Calculated properties

With HSE06 + spin-orbit coupling, we obtain for the In0.375Ga0.625As0.3125Sb0.6875–In0.1875Al0.125Ga0.6875Sb heterointerface, pseudomorphic on GaSb(110) a conduction band step from In0.375Ga0.625As0.3125Sb0.6875 to In0.1875Al0.125Ga0.6875Sb of 0.466 eV, a valence band step from In0.1875Al0.125Ga0.6875Sb to In0.375Ga0.625As0.3125Sb0.6875 of -0.152 eV, a computed band gap of In0.375Ga0.625As0.3125Sb0.6875 of 0.312 eV and a computed band gap of In0.1875Al0.125Ga0.6875Sb of 0.627 eV. With HSE06 + spin-orbit coupling, we obtain for the Cd0.125Zn0.875S–ZnSe0.125S0.875 heterointerface, pseudomorphic on ZnSe0.125S0.875(001) a conduction band step from Cd0.125Zn0.875S to ZnSe0.125S0.875 of 0.164 eV, a valence band step from ZnSe0.125S0.875 to Cd0.125Zn0.875S of -0.120 eV, a computed band gap of Cd0.125Zn0.875S of 3.134 eV and a computed band gap of ZnSe0.125S0.875 of 3.178 eV. Calculations on the GaAs–Zn0.5Hg0.5S heterointerface, pseudomorphic on GaAs(110) with HSE06 + spin-orbit coupling (remark: this method failed a lab check: barrier for electrons) yield a conduction band step from GaAs to Zn0.5Hg0.5S of -0.752 eV. With HSE06 + spin-orbit coupling, we obtain for the Ga0.25Al0.75N–Ga0.125Al0.875N heterointerface, pseudomorphic on AlN(0001) a conduction band step from Ga0.25Al0.75N to Ga0.125Al0.875N of 0.210 eV, a computed band gap of Ga0.25Al0.75N of 5.042 eV and a computed band gap of Ga0.125Al0.875N of 5.327 eV. Calculations on the Ga0.375Al0.625As–Ga0.9375In0.0625As heterointerface, pseudomorphic on AlAs0.4375P0.5625(001) with HSE06 + spin-orbit coupling yield a conduction band step from Ga0.375Al0.625As to Ga0.9375In0.0625As of -0.131 eV, a valence band step from Ga0.9375In0.0625As to Ga0.375Al0.625As of -0.397 eV, a computed band gap of Ga0.375Al0.625As of 1.792 eV and a computed band gap of Ga0.9375In0.0625As of 1.264 eV. With HSE06 + spin-orbit coupling, we obtain for the Al0.25In0.75P–Ga0.75In0.25As heterointerface, pseudomorphic on Al0.25In0.75P(001) a conduction band step from Al0.25In0.75P to Ga0.75In0.25As of -0.517 eV, a valence band step from Ga0.75In0.25As to Al0.25In0.75P of -0.603 eV, a computed band gap of Al0.25In0.75P of 1.963 eV and a computed band gap of Ga0.75In0.25As of 0.843 eV. Calculations on the Al0.8125In0.1875Sb–GaSb heterointerface, pseudomorphic on GaSb(110) with HSE06 + spin-orbit coupling yield a conduction band step from Al0.8125In0.1875Sb to GaSb of -0.344 eV, a valence band step from GaSb to Al0.8125In0.1875Sb of -0.250 eV, a computed band gap of Al0.8125In0.1875Sb of 1.187 eV and a computed band gap of GaSb of 0.593 eV. Calculations on the AlN–Ga0.1875Al0.8125N heterointerface, pseudomorphic on Al0.625Ga0.375N(0001) with HSE06 + spin-orbit coupling yield a conduction band step from AlN to Ga0.1875Al0.8125N of -0.363 eV, a computed band gap of AlN of 5.426 eV and a computed band gap of Ga0.1875Al0.8125N of 4.990 eV. With HSE06 + spin-orbit coupling, we obtain for the Al0.75In0.25As–Al0.25In0.75P heterointerface, pseudomorphic on InP(001) a conduction band step from Al0.75In0.25As to Al0.25In0.75P of -0.181 eV, a valence band step from Al0.25In0.75P to Al0.75In0.25As of 0.187 eV, a computed band gap of Al0.75In0.25As of 1.753 eV and a computed band gap of Al0.25In0.75P of 1.759 eV. With a dielectric-dependent hybrid + spin-orbit coupling, we obtain for the KSb0.25Nb0.75O3–KTaO3 heterointerface, pseudomorphic on KSb0.25Nb0.75O3(001) (remark: this method failed a lab check: barrier for electrons) a conduction band step from KSb0.25Nb0.75O3 to KTaO3 of 0.576 eV. With HSE06 + spin-orbit coupling, we obtain for the Ge0.5625Si0.4375–Ge0.25Si0.75 heterointerface, pseudomorphic on Ge0.25Si0.75(110) a conduction band step from Ge0.5625Si0.4375 to Ge0.25Si0.75 of -0.109 eV, a valence band step from Ge0.25Si0.75 to Ge0.5625Si0.4375 of 0.329 eV, a computed band gap of Ge0.5625Si0.4375 of 0.815 eV and a computed band gap of Ge0.25Si0.75 of 1.035 eV. Calculations on the GaP0.25As0.75–Ga0.875In0.125As heterointerface, pseudomorphic on GaAs(001) with HSE06 + spin-orbit coupling yield a conduction band step from GaP0.25As0.75 to Ga0.875In0.125As of -0.285 eV, a valence band step from Ga0.875In0.125As to GaP0.25As0.75 of -0.132 eV, a computed band gap of GaP0.25As0.75 of 1.506 eV and a computed band gap of Ga0.875In0.125As of 1.089 eV. With HSE06 + spin-orbit coupling, we obtain for the Ga0.5625In0.4375Sb–Al0.5625In0.4375Sb heterointerface, pseudomorphic on Al0.5625In0.4375Sb(001) a conduction band step from Ga0.5625In0.4375Sb to Al0.5625In0.4375Sb of 0.660 eV, a valence band step from Al0.5625In0.4375Sb to Ga0.5625In0.4375Sb of 0.277 eV, a computed band gap of Ga0.5625In0.4375Sb of 0.180 eV and a computed band gap of Al0.5625In0.4375Sb of 1.117 eV. With HSE06 + spin-orbit coupling, we obtain for the In0.0625Al0.4375Ga0.5N–GaN heterointerface, pseudomorphic on GaN(10−10) a conduction band step from In0.0625Al0.4375Ga0.5N to GaN of -0.269 eV, a computed band gap of In0.0625Al0.4375Ga0.5N of 3.730 eV and a computed band gap of GaN of 3.222 eV. Calculations on InP/In0.9375Ga0.0625As0.3125P0.6875 on InP(001) with HSE06 + spin-orbit coupling yield a conduction band step from InP to In0.9375Ga0.0625As0.3125P0.6875 of -0.144 eV, a valence band step from In0.9375Ga0.0625As0.3125P0.6875 to InP of -0.202 eV, a computed band gap of InP of 1.384 eV and a computed band gap of In0.9375Ga0.0625As0.3125P0.6875 of 1.038 eV. Calculations on the Ga0.8125Al0.1875As–Al0.375Ga0.625As0.125P0.875 heterointerface, pseudomorphic on GaAs(001) with HSE06 + spin-orbit coupling yield a conduction band step from Ga0.8125Al0.1875As to Al0.375Ga0.625As0.125P0.875 of -0.130 eV, a valence band step from Al0.375Ga0.625As0.125P0.875 to Ga0.8125Al0.1875As of 0.353 eV, a computed band gap of Ga0.8125Al0.1875As of 1.534 eV and a computed band gap of Al0.375Ga0.625As0.125P0.875 of 1.758 eV. With HSE06 + spin-orbit coupling, we obtain for the AlSb–In0.1875Ga0.8125As0.125Sb0.875 heterointerface, pseudomorphic on GaSb(110) a conduction band step from AlSb to In0.1875Ga0.8125As0.125Sb0.875 of -0.641 eV, a valence band step from In0.1875Ga0.8125As0.125Sb0.875 to AlSb of -0.404 eV, a computed band gap of AlSb of 1.433 eV and a computed band gap of In0.1875Ga0.8125As0.125Sb0.875 of 0.388 eV. Calculations on the Ga0.9375Al0.0625P–GaSb0.125P0.875 heterointerface, pseudomorphic on In0.0625Al0.9375P(110) with HSE06 + spin-orbit coupling yield a conduction band step from Ga0.9375Al0.0625P to GaSb0.125P0.875 of -0.013 eV, a valence band step from GaSb0.125P0.875 to Ga0.9375Al0.0625P of -0.412 eV, a computed band gap of Ga0.9375Al0.0625P of 2.180 eV and a computed band gap of GaSb0.125P0.875 of 1.755 eV. Calculations on the Hg0.25Zn0.6875Mg0.0625Te–Zn0.3125Mg0.6875Se0.375Te0.625 heterointerface, pseudomorphic on CdSe0.75Te0.25(001) with HSE06 + spin-orbit coupling yield a conduction band step from Hg0.25Zn0.6875Mg0.0625Te to Zn0.3125Mg0.6875Se0.375Te0.625 of 0.370 eV, a valence band step from Zn0.3125Mg0.6875Se0.375Te0.625 to Hg0.25Zn0.6875Mg0.0625Te of 0.715 eV, a computed band gap of Hg0.25Zn0.6875Mg0.0625Te of 1.293 eV and a computed band gap of Zn0.3125Mg0.6875Se0.375Te0.625 of 2.378 eV. Calculations on the β-In0.25Al0.75GaO3–β-Ga1.25Al0.75O3 heterointerface, pseudomorphic on β-Ga2O3(010) with a dielectric-dependent hybrid + spin-orbit coupling yield a conduction band step from β-In0.25Al0.75GaO3 to β-Ga1.25Al0.75O3 of 0.241 eV, a computed band gap of β-In0.25Al0.75GaO3 of 5.541 eV and a computed band gap of β-Ga1.25Al0.75O3 of 5.781 eV. With HSE06 + spin-orbit coupling, we obtain for the Sn0.0625Ge0.9375–GaAs heterointerface, pseudomorphic on GaAs(110) (remark: this method failed a lab check: barrier for electrons) a conduction band step from Sn0.0625Ge0.9375 to GaAs of 0.096 eV. Calculations on the KTaO3–Na0.5K0.5NbO3 heterointerface, pseudomorphic on SrSnO3(001) with a dielectric-dependent hybrid + spin-orbit coupling (remark: this method failed a lab check: barrier for electrons) yield a conduction band step from KTaO3 to Na0.5K0.5NbO3 of -0.572 eV. Calculations on In0.125Al0.125Ga0.75As0.375Sb0.625/In0.375Al0.25Ga0.375P0.75Sb0.25 on InP(001) with HSE06 + spin-orbit coupling yield a conduction band step from In0.125Al0.125Ga0.75As0.375Sb0.625 to In0.375Al0.25Ga0.375P0.75Sb0.25 of 0.153 eV, a valence band step from In0.375Al0.25Ga0.375P0.75Sb0.25 to In0.125Al0.125Ga0.75As0.375Sb0.625 of 0.568 eV, a computed band gap of In0.125Al0.125Ga0.75As0.375Sb0.625 of 0.686 eV and a computed band gap of In0.375Al0.25Ga0.375P0.75Sb0.25 of 1.407 eV. With HSE06 + spin-orbit coupling, we obtain for GaAs0.1875Sb0.8125/AlSb on GaSb(001) a conduction band step from GaAs0.1875Sb0.8125 to AlSb of 0.674 eV, a valence band step from AlSb to GaAs0.1875Sb0.8125 of 0.411 eV, a computed band gap of GaAs0.1875Sb0.8125 of 0.371 eV and a computed band gap of AlSb of 1.456 eV. With HSE06 + spin-orbit coupling, we obtain for the In0.5Al0.5As0.6875Sb0.3125–In0.8125Al0.125Ga0.0625As heterointerface, pseudomorphic on InAs(001) a conduction band step from In0.5Al0.5As0.6875Sb0.3125 to In0.8125Al0.125Ga0.0625As of -0.582 eV, a valence band step from In0.8125Al0.125Ga0.0625As to In0.5Al0.5As0.6875Sb0.3125 of 0.125 eV, a computed band gap of In0.5Al0.5As0.6875Sb0.3125 of 0.929 eV and a computed band gap of In0.8125Al0.125Ga0.0625As of 0.472 eV. Calculations on Si0.375Ge0.625/Si0.9375Sn0.0625 on Si(001) with HSE06 + spin-orbit coupling yield a conduction band step from Si0.375Ge0.625 to Si0.9375Sn0.0625 of -0.250 eV, a valence band step from Si0.9375Sn0.0625 to Si0.375Ge0.625 of 0.403 eV, a computed band gap of Si0.375Ge0.625 of 0.693 eV and a computed band gap of Si0.9375Sn0.0625 of 0.846 eV. Calculations on the Si0.34375Ge0.5625Sn0.09375–Ge0.4375Si0.5625 heterointerface, pseudomorphic on Ge(001) with HSE06 + spin-orbit coupling yield a conduction band step from Si0.34375Ge0.5625Sn0.09375 to Ge0.4375Si0.5625 of -0.375 eV, a valence band step from Ge0.4375Si0.5625 to Si0.34375Ge0.5625Sn0.09375 of 0.172 eV, a computed band gap of Si0.34375Ge0.5625Sn0.09375 of 0.843 eV and a computed band gap of Ge0.4375Si0.5625 of 0.640 eV. With HSE06 + spin-orbit coupling, we obtain for Ge/In0.5Ga0.5P on Ge(110) (remark: this method failed a lab check: barrier for electrons) a conduction band step from Ge to In0.5Ga0.5P of 0.228 eV. Calculations on KNbO3/SrSnO3 on SrZr0.5Hf0.5O3(001) with a dielectric-dependent hybrid + spin-orbit coupling (remark: this method failed a lab check: barrier for electrons) yield a conduction band step from KNbO3 to SrSnO3 of 0.546 eV. Calculations on the Al0.3125In0.6875P–InP0.0625As0.9375 heterointerface, pseudomorphic on InP(001) with HSE06 + spin-orbit coupling yield a conduction band step from Al0.3125In0.6875P to InP0.0625As0.9375 of -0.861 eV, a valence band step from InP0.0625As0.9375 to Al0.3125In0.6875P of -0.585 eV, a computed band gap of Al0.3125In0.6875P of 1.835 eV and a computed band gap of InP0.0625As0.9375 of 0.388 eV. With HSE06 + spin-orbit coupling, we obtain for the In0.1875Al0.8125As0.75P0.25–In0.0625Al0.6875Ga0.25As heterointerface, pseudomorphic on GaAs(001) a conduction band step from In0.1875Al0.8125As0.75P0.25 to In0.0625Al0.6875Ga0.25As of 0.138 eV, a valence band step from In0.0625Al0.6875Ga0.25As to In0.1875Al0.8125As0.75P0.25 of -0.169 eV, a computed band gap of In0.1875Al0.8125As0.75P0.25 of 1.951 eV and a computed band gap of In0.0625Al0.6875Ga0.25As of 1.920 eV. With HSE06 + spin-orbit coupling, we obtain for Cd0.5625Mg0.4375S/In0.125Ga0.875As0.75Sb0.25 on InP(110) (remark: this method failed a lab check: barrier for electrons) a conduction band step from Cd0.5625Mg0.4375S to In0.125Ga0.875As0.75Sb0.25 of -0.196 eV.